Ca2Ge(PO4)2·2H2O [P-1] by r²SCAN => hole effective mass at 7° from the a axis 0.90 m₀, effective hole mass at 8 degrees from the direction perpendicular to the a–c plane 4.7 m₀
RbMgMnBr5 [C2/c] by r2SCAN+U+rVV10 => hole mass 12° off [101] 4.2 m₀, hole mass 8° off [10−1] 9.9 m₀
Mn2AlCr3S8 [R-3m] by r²SCAN => ab-plane hole mass 1.8 m₀, hole mass parallel to the c-axis 9.2 m₀
Mg3WN4 [Pmn21] by r²SCAN => hole mass parallel to the c-axis 1.7 m₀, hole mass along the a-axis 2.4 m₀, hole eff. mass (b direction) 2.9 m₀
TbH2Br [R-3m] by r2SCAN+rVV10 => ab-plane hole mass 0.18 m₀
CsZnPuSe3 [Cmcm] by r2SCAN+rVV10 => hole mass parallel to the c-axis 0.44 m₀, hole mass along the a-axis 2.6 m₀
K3CaCr2O8H [C2/m] by r2SCAN+U => hole effective mass at 5° from the a axis 15 m₀, effective hole mass along a direction tilted 5° from the normal to the a–b plane 32 m₀, hole eff. mass (b direction) 33 m₀
Rb2CaP2O6 [R-3m] by r²SCAN => ab-plane hole mass 2.6 m₀, hole mass parallel to the c-axis 0.77 m₀
ZrMo2O8 [C2/c] by r²SCAN => hole effective mass at 7° from the a axis 2.5 m₀, hole eff. mass (b direction) 4.5 m₀, effective hole mass along a direction tilted 7° from the normal to the a–b plane 4.6 m₀
MgScGaS4 [Imma] by r²SCAN => hole mass along the a-axis 0.75 m₀, hole mass parallel to the c-axis 0.95 m₀, hole eff. mass (b direction) 1.2 m₀
scheelite-type SmAsO4 by r²SCAN => ab-plane hole mass 3.6 m₀, hole mass parallel to the c-axis 6.9 m₀
Ra2MgF6 [I4/mmm] by r²SCAN => ab-plane hole mass 3.0 m₀
LiMnNpS4 [C2/c] by r²SCAN => effective hole mass along a direction tilted 14° from the normal to the a–b plane 0.66 m₀, hole effective mass at 14° from the a axis 2.7 m₀, hole eff. mass (b direction) 3.8 m₀
Na2Sr5Cl12 [C2/m] by r2SCAN+rVV10 => hole eff. mass (b direction) 0.81 m₀, valence-band hole effective mass at an angle of 5° to c 43 m₀
Cs3W2Cl9 [P63/mmc] by r2SCAN+U+rVV10 => ab-plane hole mass 3.7 m₀
Sn2OF2 [P42/nmc] by r²SCAN => ab-plane hole mass 1.7 m₀, hole mass parallel to the c-axis 1.1 m₀
Ba3CaGe2O8 [P-3m1] by r²SCAN => ab-plane hole mass 15 m₀, hole mass parallel to the c-axis 3.6 m₀
C5H11N [P21/c] by r2SCAN+rVV10 => hole eff. mass (b direction) 3.7 m₀, hole eff. mass (3° from bc-plane normal) 4.0 m₀, valence-band hole effective mass at an angle of 3° to c 46 m₀
C10H12S3 [C2/m] by r2SCAN+rVV10 => hole eff. mass (b direction) 5.2 m₀, hole eff. mass (7° from bc-plane normal) 5.5 m₀, valence-band hole effective mass at an angle of 7° to c 18 m₀
CaZrTi2O7 [C2] by r²SCAN => hole mass 6° off [101] 1.6 m₀, hole eff. mass (b direction) 4.6 m₀, hole mass 9° off [10−1] 5.3 m₀
Ba3AsP [P21/c] by r2SCAN+rVV10 => hole mass parallel to the c-axis 0.45 m₀, hole eff. mass (b direction) 2.2 m₀, hole effective mass perpendicular to the bc plane 38 m₀
Rb2CrTiS4 [Fddd] by r2SCAN+rVV10 => hole mass along the a-axis 2.7 m₀, hole eff. mass (b direction) 21 m₀, hole mass parallel to the c-axis 24 m₀
C16H40As2N2Se6 [P-1] by r2SCAN+rVV10 => hole effective mass at 8° from the a axis 20 m₀
Ba2MnRuO6 [C2/m] by r2SCAN+U => hole eff. mass (b direction) 0.50 m₀, valence-band hole effective mass at an angle of 18° to c 1.4 m₀
CrSnF4 [C2/c] by r2SCAN+U => valence-band hole effective mass at an angle of 13° to c 2.5 m₀, hole eff. mass (b direction) 7.0 m₀, hole eff. mass (13° from bc-plane normal) 11 m₀
Na3PaI2Cl6 [C2/m] by r2SCAN+rVV10 => hole eff. mass (17° from bc-plane normal) 9.3 m₀, hole eff. mass (b direction) 17 m₀, valence-band hole effective mass at an angle of 17° to c 30 m₀
Sr2PdIrO6 [C2/m] by r²SCAN => valence-band hole effective mass at an angle of 4° to c 1.1 m₀, hole eff. mass (b direction) 3.8 m₀, hole eff. mass (4° from bc-plane normal) 12 m₀
AgInGe2O6 [C2/c] by r²SCAN => hole mass 19° off [101] 6.8 m₀, hole eff. mass (b direction) 10 m₀, hole mass 17° off [10−1] 14 m₀
NaNbN2 [R-3m] by r²SCAN => ab-plane hole mass 0.27 m₀, hole mass parallel to the c-axis 15 m₀
BaZr4N6 [Cmcm] by r²SCAN => hole mass along the a-axis 0.83 m₀, hole eff. mass (b direction) 1.9 m₀, hole mass parallel to the c-axis 4.3 m₀
FrTlCl2 [R-3m] by r2SCAN+rVV10 => ab-plane hole mass 1.8 m₀, hole mass parallel to the c-axis 2.1 m₀
BaCu2O2 [I41/amd] by r²SCAN => ab-plane hole mass 4.3 m₀, hole mass parallel to the c-axis 0.73 m₀